gaseous ReO3F⁺, doublet, cation of: fluorotrioxorhenium by ωB97X-D3(BJ) → shortest centre–ligand Re–O bond distance 1.656 angstrom, largest Re–O separation between centre and ligand 1.824 angstrom, interatomic distance d(Re-F) 1.797 angstrom, smallest fluorine–rhenium–oxygen angle 111 °, maximum bond angle θ(F-Re-O) 114 °, smallest O–Re–O bond angle 106 °
a-Ta2O5 (4.7 OH/nm²), reaction Hf(NMe2)4 → Hf(NMe2)3* + NMe2* (Hf(NMe2)4 = tetrakis(dimethylamido)hafnium), 1.27 nm² cell by optB88-vdW//r2SCAN+rVV10 (remark: r2SCAN+rVV10 missed its lab check on barriers; crowded by its periodic images; one patch of a glass that a learned potential made; the slab has a lower form) → transition-state energy relative to the adsorbed state 0.11 eV, ΔETS (vs. separated reactants) -2.07 eV
SiClI3 adsorbed on Si-terminated tetragonal WSi2(112) by detailed balance with unit sticking on rev-vdW-DF2 (remark: this method missed its lab check on binding energies; an adsorbate has partly split) → desorption rate constant at 200 °C, log10(k/s⁻¹) 4.5, desorption rate constant at 300 °C, log10(k/s⁻¹) 6.6, desorption rate constant at 400 °C, log10(k/s⁻¹) 8.0
4H-SiC(0001), with one H on each top Si atom, etch step (*C)3SiH + H(g) → (*C)2SiH2 + *C• (H• breaking the Si-C back bond, from the Si side), 0.98 nm² cell by r2SCAN+rVV10 (remark: on the hexagonally stacked one of this polytype's two terraces) → ZPE correction to the activation energy from the adsorbed state 0.13 eV, change in zero-point energy from the separated reactants to the transition state 0.13 eV, zero-point energy correction to the adsorption energy prior to reaction 0 eV, ZPE correction to the reaction energy (separated reactants → product) 0.19 eV
interstitial H near the interface of nitrided SiO2 on 4H-SiC(11-20), 1.5 Å into the 4H-SiC from interface 2, bonded to 1 N at charge +1, bonded to 2 Si at charge -1 by HSE06 hybrid DFT (remark: one site in one model) → spin-only total magnetic moment of the supercell, charge state 0 1 μB, shortest bond length of the H atom, to C, charge state 0 1.07 angstrom, IAO-based partial atomic charge on H at total charge 0 0.18 e, peak single-atom spin from Hirshfeld population analysis, on Si, in the 0 charge state 0.59 μB
gaseous Zr(OMe)4(OH2), name: aquatetramethoxozirconium by ωB97M-V//ωB97X-D3(BJ) (remark: not checked against measurements; the ion is at best metastable) → electron affinity (adiabatic, anion in loosely held pieces) -0.37 eV, anion VDE (anion is a weakly bound complex of fragments) 1.44 eV
WF6 on unpassivated GaAs(110), coverage 0.74 per nm², intact by r2SCAN+rVV10 → adsorbate net charge from Bader analysis -0.54 e, adsorption-induced vacuum level shift 0.45 eV
wurtzite-structure GaN with 41.7% of its cation sites occupied by In, stress-free, one quasi-random Ga28In20N48 cell, uniform polarization reversal through the layered hexagonal structure by r2SCAN+rVV10 → volume per cation at the transition state 25.31 Å³, axial ratio c/a of the saddle-point configuration 1.390, calculated band gap Eg (at the transition state) 1.03 eV